{"compound": "PH₃ adsorbed on an amorphous Si₃N₄ surface carrying 4.3 F and 4.3 NH per nm²", "system": "molecular adsorption, coverage 0.86 nm⁻²", "method": "ωB97M-V//r2SCAN+rVV10", "remark": "not checked against measurements; one small patch, and a learned potential made the glass; the surface is metastable, as it has a lower form", "adsorption energy, negative when adsorption is favourable [eV]": -0.38}